Calculated properties

Within DFT-r2SCAN, N at the Σ13 (431)[-111] symmetric tilt grain boundary in fcc Cu (interstitial, 1.02 solute atoms per nm²) (remark: the solute changed the boundary's structure) is found to have a minimum N-Cu internuclear distance of 2.02 Å, a Bader charge of the N solute of -1.23 e and an additional expansion perpendicular to the boundary plane vs. the clean boundary of 0.04 Å.